compound & space group & theory & result & observed \\
\hline
triclinic Ca$_{23}$ZrW$_{7}$PoO$_{48}$ & P-1, No. 2 & r2SCAN & crystallographic density D$_{x}$ 5.24 g cm⁻³; decomposition energy (negative if stable) 30 meV/atom; cohesion energy 6.10 eV atom⁻¹ & - \\
monoclinic ordered Tl$_{3}$CdBr$_{1.5}$Cl$_{3.5}$ & Pm, No. 6 & r2SCAN+rVV10 & crystallographic density D$_{x}$ 6.27 g cm⁻³; decomposition energy (negative if stable) 36 meV/atom; cohesion energy 2.87 eV atom⁻¹ & - \\
Zr2PbN & P63/mmc & r2SCAN & crystallographic density D$_{x}$ 9.36 g cm⁻³; decomposition energy (negative if stable) 44 meV/atom; cohesion energy 5.85 eV atom⁻¹; density of states at the Fermi level 0.46 per eV per atom & - \\
orthorhombic CrAlSi & Fdd2, No. 43 & r2SCAN & crystallographic density D$_{x}$ 4.66 g cm⁻³; decomposition energy (negative if stable) 60 meV/atom; cohesion energy 4.09 eV atom⁻¹; density of states at the Fermi level 0.21 per eV per atom & - \\
Pt5Ag3Ga2 & P-6m2 & revTPSS & crystallographic density D$_{x}$ 14.27 g cm⁻³; density of states at the Fermi level 0.46 per eV per atom & - \\
Mg2RhGe & P63/mmc & LDA & crystallographic density D$_{x}$ 5.61 g cm⁻³; decomposition energy (negative if stable) -28 meV/atom; density of states at the Fermi level 0.27 per eV per atom & - \\
cubic LiSc$_{3}$Pd$_{2}$ & Fd-3m, No. 227 & r2SCAN & crystallographic density D$_{x}$ 5.37 g cm⁻³; decomposition energy (negative if stable) 50 meV/atom; cohesion energy 4.22 eV atom⁻¹; density of states at the Fermi level 0.68 per eV per atom & - \\
trigonal Bi$_{8}$Mo$_{7}$Se$_{14}$S$_{12}$ & P3, No. 143 & r2SCAN+rVV10 & crystallographic density D$_{x}$ 6.27 g cm⁻³; decomposition energy (negative if stable) 16 meV/atom; cohesion energy 4.01 eV atom⁻¹ & - \\
orthorhombic NbVO$_{2}$F$_{6}$ & Amm2, No. 38 & r2SCAN+rVV10 & crystallographic density D$_{x}$ 3.90 g cm⁻³; cohesion energy 5.33 eV atom⁻¹ & - \\
Na3VO4 & I-42m & r2SCAN & crystallographic density D$_{x}$ 2.59 g cm⁻³; cohesion energy 4.73 eV atom⁻¹ & Na3VO4 (cubic): density 2.722 g/cm³ \\
monoclinic FeCo$_{3}$B$_{4}$ & Pm, No. 6 & r2SCAN & crystallographic density D$_{x}$ 7.46 g cm⁻³; decomposition energy (negative if stable) 26 meV/atom; cohesion energy 5.71 eV atom⁻¹; density of states at the Fermi level 0.27 per eV per atom & - \\
cubic BaInO$_{3}$ & Pm-3m, No. 221 & r2SCAN & crystallographic density D$_{x}$ 6.55 g cm⁻³; decomposition energy (negative if stable) 129 meV/atom; density of states at the Fermi level 0.60 per eV per atom & - \\
orthorhombic Mn$_{3}$N & Pmma, No. 51 & r2SCAN & crystallographic density D$_{x}$ 6.09 g cm⁻³; decomposition energy (negative if stable) 24 meV/atom; cohesion energy 3.97 eV atom⁻¹; density of states at the Fermi level 0.44 per eV per atom & - \\
orthorhombic Sb$_{2}$O$_{3}$ & Pnma, No. 62 & r2SCAN & crystallographic density D$_{x}$ 5.25 g cm⁻³; decomposition energy (negative if stable) 14 meV/atom; cohesion energy 4.11 eV atom⁻¹ & Sb2O3 (phase not stated): density 5.67 g/cm³ (powder, white pigment, printed as relative density), cohesive energy 4.14 eV per atom (heats of formation) \\
orthorhombic Ti$_{5}$N$_{6}$ & Cmcm, No. 63 & r2SCAN & crystallographic density D$_{x}$ 5.02 g cm⁻³; decomposition energy (negative if stable) 65 meV/atom; cohesion energy 6.49 eV atom⁻¹; density of states at the Fermi level 0.33 per eV per atom & - \\
hexagonal Sr$_{3}$Pd$_{4}$H$_{12}$ & P-6m2, No. 187 & r2SCAN & crystallographic density D$_{x}$ 5.14 g cm⁻³; decomposition energy (negative if stable) 66 meV/atom; cohesion energy 3.03 eV atom⁻¹; density of states at the Fermi level 0.12 per eV per atom & - \\
tetragonal Cs$_{2}$BaZn$_{4}$Ga$_{4}$Sb$_{8}$O$_{32}$ & P-4, No. 81 & r2SCAN & crystallographic density D$_{x}$ 6.13 g cm⁻³; decomposition energy (negative if stable) 40 meV/atom; cohesion energy 4.38 eV atom⁻¹ & - \\
HfGe2 & Pmmn & r2SCAN & crystallographic density D$_{x}$ 9.91 g cm⁻³; decomposition energy (negative if stable) 86 meV/atom; cohesion energy 5.10 eV atom⁻¹; density of states at the Fermi level 0.34 per eV per atom & - \\
triclinic Sr$_{4}$YBi$_{2}$AlO$_{12}$ & P-1, No. 2 & r2SCAN+rVV10 & crystallographic density D$_{x}$ 6.57 g cm⁻³; decomposition energy (negative if stable) 35 meV/atom; cohesion energy 5.37 eV atom⁻¹ & - \\
hexagonal LaNb$_{4}$S$_{8}$ & P6$_{3}$/mmc, No. 194 & r2SCAN & crystallographic density D$_{x}$ 4.45 g cm⁻³; decomposition energy (negative if stable) -9 meV/atom; cohesion energy 5.67 eV atom⁻¹; density of states at the Fermi level 0.31 per eV per atom & - \\
tetragonal Co$_{4}$Mn$_{3}$CrS$_{8}$ & P-4, No. 81 & r2SCANh & crystallographic density D$_{x}$ 3.67 g cm⁻³; decomposition energy (negative if stable) 49 meV/atom & - \\
orthorhombic NaIn$_{3}$Se$_{3}$ & Pnnm, No. 58 & r2SCAN+rVV10 & crystallographic density D$_{x}$ 5.37 g cm⁻³; decomposition energy (negative if stable) 3 meV/atom; cohesion energy 3.22 eV atom⁻¹ & - \\
hexagonal Sc$_{2}$Hf$_{5}$NbN$_{8}$ & P6$_{3}$/mmc, No. 194 & r2SCAN & crystallographic density D$_{x}$ 10.82 g cm⁻³; decomposition energy (negative if stable) 19 meV/atom; cohesion energy 7.22 eV atom⁻¹; density of states at the Fermi level 0.19 per eV per atom & - \\
BiOF & Pbcm & r2SCAN+D4 & crystallographic density D$_{x}$ 9.30 g cm⁻³ & BiOF (zavaritskite, P4/nmm): density 9 g/cm³ (measured specific gravity) \\